DFT results

Mo diffusion along the Σ7 (21-30)[0001] symmetric tilt grain boundary in hcp Ru; RPBE (remark: the same calculation in r2SCAN missed its lab check); migration barrier of the Mo_Ru–V_Ru complex in the [0001] direction: 1.40 eV; migration barrier of the Mo_Ru–V_Ru complex in the [4-510] direction: 2.33 eV